Al-substituting Ta at the [001] symmetric tilt Σ5 (310) grain boundary in CsCl-type NiAl, one solute atom per 0.78 nm² by RPBE (remark: not checked against measurements) -> energy of the solute at its most stable segregation site minus that on a substitutional site in bulk NiAl -0.40 eV